First-principles data

Compound	Symmetry	System	Method	Maximum distance from Si to its first-shell neighbors [angstrom]	Strain perpendicular to the (001) plane [%]
SnSiSe4	C2	+1% biaxial strain in the (001) plane	PBEsol	2.301	-0.617